Sr<sub>7</sub>Ag<sub>8</sub>Cr(AsO<sub>4</sub>)<sub>8</sub> (P1) by HSE (remark: the magnetic order is undecided) -> net magnetic moment μ 0.07 μB/atom